Task: estimate the r2SCAN meta-GGA result for a defect pair of a missing silicon atom and vanadium substituting for silicon in 4H-silicon carbide (Si_h–Si_k site pair, M(q = 0) = 1 μ_B, M(q = -1) = 2 μ_B) (remark: the same atoms are lower as another defect; the spin is unsure; may be a broken-symmetry spin state; such barriers missed their lab check, and real ones can be far lower).
Answer: classical barrier to electron trapping by the defect in charge state 0, from configuration-coordinate curves 1.65 eV, E_b (Marcus), electron capture, q = 0 1.51 eV, classical h⁺ capture barrier (CCD curve crossing, q_initial = -1) 0.94 eV and hole capture barrier from Marcus theory (initial charge state -1) 0.87 eV

Q: What does RPBE on r2SCAN+rVV10 geometries give for a wurtzite Al₀.₆₇Sc₀.₃₃N(0001) film sandwiched between Ti-terminated TiN(111) electrodes under short-circuit conditions (8 cation planes thick, ordered alloy with zigzag chains of the rarer cation, rock-salt TiN strained to fit the film, single domain, with 1/3 F added for each outermost cation at its top interface, polarized toward the top interface) (remark: not checked against measurements; the electrode is strained by up to 5.6%)?
A: The out-of-plane electric field E_z inside the film (negative if antiparallel to P) is 3.6 MV/cm.